With GGA-PBEsol, we obtain for the (100) Zn2Cr3O8 surface (C2/m, #12) (slab thickness = 14.2 Å) a work function of 5.3 eV.
Calculations on the (10-11) surface of V3Cr2Al2 (R-3m) (14.3 Å film) with r²SCAN (remark: doubtful) yield a surface energy of 2.6 J/m².
With r2SCAN+SOC, we obtain for substitutional In on the Al site (In(Al)) in Mg4Pt5Al (P4/mmm, #123) (1/4 substitution) a density of states within about 0.4 eV of the Fermi level of 0.241 states/eV per atom.
With r²SCAN, we obtain for Si substituting for Sb in Pd2InSb (P-6m2) (1 in 8) a substitution energy of 0.4 eV.
With r²SCAN, we obtain for substitutional Pd on the Rh site (Pd(Rh)) in Ca4RhAg3 (R-3m, #166) (1/4 substitution) a substitution energy of -0.6 eV.
With r²SCAN, we obtain for the (100) La2Ir2Ni surface (Immm, #71) (slab thickness = 8.5 Å) a density of states within about 0.2 eV of the Fermi level of 0.850 states/eV per atom.
With r2SCAN+D3(BJ), we obtain for AsSeCl (P3m1, #156) a volume of 24 Å³ per atom.
With SOGGA, we obtain for the (100) Ga3Al2Sb5 surface (C2, #5) (slab thickness = 19.4 Å) a calculated band gap of 0.6 eV. When Al0.4Ga0.6Sb (alloy, F-43m) is measured, the band gap is 1.16 eV (300 K, cast ingot, p-type 8.6e17 to 2.8e18 cm-3, optical).
Calculations on the (100) Ba2Sr2P2O surface (I4/mmm, #139) (slab thickness = 4.8 Å) with sX-LDA yield an electron affinity of 1.7 eV.
With MGGAC, we obtain for the (101) surface of Hf5Ru4Co (P4/mmm) (9.4 Å film) a work function of 3.6 eV.
Calculations on the (110) TiV2Ir surface (Ama2, #40) (slab thickness = 7.8 Å) with GGA-PBEsol yield a work function of 4.1 eV.
Calculations on LaFe2PN (Cmcm, #63) with PBEsol+DMFT yield a largest lasting moment of a d shell in the paramagnet of 0.521 μB and a largest instantaneous moment of a d shell of 1.892 μB.
With r²SCAN, we obtain for the (010) La3Al3Si surface (Imm2, #44) (slab thickness = 4.4 Å) a density of states within about 0.2 eV of the Fermi level of 0.731 states/eV per atom.
With r2SCAN+D3(BJ)-ATM, we obtain for substitutional Sn on the Sb site (Sn(Sb)) (site 2 of 8) in Ga5Al3Sb8 (Cm, #8) (1/24 substitution) (remark: doubtful) a substitution energy of 0.8 eV.
With r²SCAN, we obtain for the (001) PtS2 surface (Fd-3m, #227) (slab thickness = 5.0 Å) a work function of 5.8 eV.
Calculations on a neutral Ga vacancy (V(Ga)) in AgGaTe2 (R3m, #160) (simulation box of 28 atoms) with r²SCAN yield a density of states within about 0.4 eV of the Fermi level of 0.338 states/eV per atom.
With r²SCAN, we obtain for Li4SeO5 (C2/c) a lattice constant a of 8.660 Å, a lattice constant b of 5.731 Å and a lattice constant c of 7.784 Å.
With GGA-PBEsol, we obtain for RhPd7 (Fm-3m, #225) a lattice constant a of 7.727 Å.
Calculations on the (101) Ti3Ni2 surface (P4/mmm, #123) (slab thickness = 8.7 Å) with GGA-PBEsol yield a surface energy of 2.4 J/m².
With HSE, we obtain for substitutional Hg on the Al site (Hg(Al)) in Mn2CoAl (F-43m, #216) (1/8 substitution) a calculated gap between filled and empty levels of 0.000 eV.
With MACE-MPA-0 (machine-learned potential), we obtain for the (110) AgCu5 surface (P4/mmm, #123) (slab thickness = 5.6 Å) a surface energy of 1.2 J/m².
Calculations on a freestanding sheet of LaH2I (R-3m, #166) (1 monolayer) with optB88-vdW yield an ionization energy of 5.9 eV.
Calculations on Sc2Ag6As4O15N (Cm, #8) with HSE yield a lattice constant a of 16.53 Å, a lattice constant b of 5.764 Å and a lattice constant c of 9.164 Å.
Calculations on the (100) Au3Cu surface (I4/mmm, #139) (slab thickness = 9.9 Å) with LDA yield a work function of 5.1 eV.
Calculations on TiIrAl2 (I-4m2, #119) with vdW-DF-cx yield a density of states within about 0.2 eV of the Fermi level of 0.462 states/eV per atom and a mean Fermi velocity of 4.402 10⁵ m/s.
Calculations on the (110) Sc3BiTe2 surface (I4/mmm, #139) (slab thickness = 11.7 Å) with LDA yield a work function of 3.9 eV.
Calculations on a neutral Sr interstitial in BaSr5Mg4 (P4/mmm) (40-atom cell) with GGA-PBEsol yield a density of states within about 0.4 eV of the Fermi level of 1.011 states/eV per atom.
Calculations on Ti4GaSn (P-6m2, #187) with GGA-PBEsol yield a volume of 17 Å³ per atom.
Calculations on ZnInSiN3 (Cc) with PET-MAD-S 1.6 (machine-learned potential) yield a formation energy of -0.7 eV per atom.
With r²SCAN, we obtain for substitutional O on the F site (O(F)) in scheelite-type LiBiF4 (1/16 substitution) a substitution energy of 3.8 eV.
With HSE, we obtain for the (11-20) La3Bi2Te surface (P-3m1, #164) (slab thickness = 9.2 Å) a work function of 3.2 eV.
With optB86b-vdW, we obtain for HfSn2S4Se2 (C2/m, #12) (remark: doubtful: it includes the strain energy of another functional's geometry) a formation energy of -0.8 eV per atom.